Calculated properties

According to GGA-PBEsol, Ti2GaC MAX phase (same cell size and shape as Ti2AlC) has a density of electronic states g(E) within roughly 0.2 eV on either side of the Fermi level of 0.338 states/eV per atom.
According to GGA-PBEsol, SrPd2Ge2 (I4/mmm) (remark: without LO-TO splitting) has a highest-frequency Γ mode without LO–TO splitting of 208 cm-1.
At the GGA-PBEsol level, ordered In0.75Ga0.25Sb (P-43m) shows an aggregate compressional wave velocity V_P of 3.626 km s⁻¹, a transverse elastic wave velocity in the polycrystal of 1.981 km s⁻¹ and an elastic-constant Debye temperature T_D of 204.9 K.
According to PET-OMat-S (machine-learned potential), tetragonal SiS2 (I-42d) (-3% biaxial strain in the (001) plane) has a total energy per atom referenced to zero strain of 3.091 meV/atom and a mean in-plane stress (negative in compression) of -0.723 GPa.
At the r²SCAN level, rock-salt niobium monocarbide ((111) biaxial strain, ε_∥ = +1.6%, ε_⊥ = 0) shows a lowest zone-centre optic mode frequency (negative when imaginary) of 474.4 cm-1.
According to PET-OMAD-S (machine-learned potential), CaRh2Ge2 (I4/mmm) has a bulk modulus of 109 GPa.
According to PET-OMAD-S (machine-learned potential), LiMgPtSn (F-43m) (remark: without LO-TO splitting) has a highest-frequency Γ mode without LO–TO splitting of 340 cm-1.
At the GGA-PBE level, Ga2AlAs2Sb (I-4m2) shows a formation energy from the elements of -0.3 eV/atom.
According to r²SCAN, Ta2RuAl (I4/mmm) (same cell size and shape as Ta2RuCu) has a basal-plane ρλ of 8.489 10⁻¹⁶ Ω m² and a c-axis resistivity–mean free path product of 4.993 10⁻¹⁶ Ω m².
According to GGA-PBEsol, AlB2-type ZrB2 (P6/mmm) has a calculated density of 6.199 g/cm^3, a mean nearest-neighbour distance of 2.057 Å, a unit cell dimension a of 3.154 Å, a c-axis lattice parameter of 3.508 Å and an average of the 12 shortest interatomic distances from the Zr site of 2.528 Å. Measurements on it find a density of 6.09 g/cm³ (X-ray density) and a = 3.169, c = 3.531 Å (C32 (AlB2 type)).
At the GGA-PBEsol level, zinc-blende GaAs (F-43m) (-1% biaxial strain in the (001) plane) shows a calculated density of 5.349 g/cm^3, a mean nearest-neighbour distance of 2.443 Å, a smallest first-neighbour distance of gallium of 2.443 Å, a longest Ga–neighbour distance in the first coordination sphere of 2.443 Å and an out-of-plane strain normal to (001) of 0.886 %. In experiments on unstrained GaAs (zincblende, F-43m), the density is 5.31 g/cm³ (300 K).
According to GGA-PBEsol, TiSiC2 (P-4m2) has a m_h* (harmonic average over directions) of 1.182 m₀, a VRH shear modulus G of 57.23 GPa, an E_VRH of 156.0 GPa, a single-crystal elastic constant C11 of 357.9 GPa and a single-crystal elastic constant C12 of 67.36 GPa.